First-principles data

BaMo$_3$O$_{10}$ (barium trimolybdate) (P2$_1$/c), (10-1) surface, terminated by 2 O, with O, Mo, MoO, O, half a plane of O, Ba, O, Mo, 2 O, O, 2 O, O and Mo, pattern: 1 of 2 that end so beneath, from the bulk band edges
functional: HSE06 hybrid DFT
E$_{vac}$ − E$_{CBM}$: 5.74 eV

strontium aluminum niobium oxide (Sr$_4$AlNbO$_8$) (P2$_1$/c), oxygen-site nitrogen (N$_\text{O}$), site 4e at 0.05 0.71 0.87, in the growth that favours it most
functional: r2SCAN with HSE06 band edges
remark: further charges may be stable
defect formation energy E^f for a mid-gap Fermi level: 1.50 eV

brannerite-type ZnV2O6 (C2/m), (20-1) surface, ending in O over V
functional: r2SCAN meta-GGA
computed surface electronic gap: 2.62 eV

β-Ga2O3 (C2/m), Mg on Ga's site next to Zn on Ga's site
functional: PBE0
remark: the host may rearrange around Mg_Ga–Zn_Ga(+1)
trap level E$_t$ − E$_v$ (+1/0): 1.07 eV

copper mercury aluminum selenide (CuHg$_2$AlSe$_4$) (I-4), interchange of one Cu atom and one Hg atom, charge: 0
functional: r2SCAN+rVV10
close anti-site pair energy: 0.24 eV

AgCuCdGeSe$_4$ (I-4), germanium-site antimony (Sb$_\text{Ge}$)
functional: r2SCAN+rVV10 with HSE06 band edges
trap level E$_t$ − E$_v$ (+1/0): 0.68 eV
trap depth E$_c$ − E$_t$ (+1/0): 0.14 eV

Sm$_2$Ta$_2$O$_7$Cl$_2$(100) surface (C2/m), terminated by Cl (out of OCl), with Sm, O (out of OCl) and O beneath
functional: r2SCAN meta-GGA
remark: 4f levels left out
average surface stress (f$_{xx}$ + f$_{yy}$)/2 (positive in tension): 1.0 N/m

orthorhombic magnesium tin nitride, missing nitrogen atom (V$_\text{N}$), site 4a at 0.09 0.13 0.38
functional: r2SCAN with HSE06 band edges
trap level E$_t$ − E$_v$ (+2/+1): 0.20 eV
trap depth E$_c$ − E$_t$ (+2/+1): 2.08 eV
trap level E$_t$ − E$_v$ (+1/0): 2.19 eV
trap depth E$_c$ − E$_t$ (+1/0): 0.08 eV